Computed values

Within DFT-r2SCAN, SrRh3Zn2 (P6/mmm) is found to have a ρ of 8.39 g cm⁻³, a cohesive energy Ec of 3.90 eV/atom and a DOS at EF of 0.81 per eV per atom.
Within r2SCAN+rVV10, TiTa2MoP4 (Pmm2) is found to have a ρ of 8.63 g cm⁻³, a decomposition energy (negative if stable) of 33 meV/atom, a cohesive energy Ec of 6.23 eV/atom and a DOS at EF of 0.12 per eV per atom.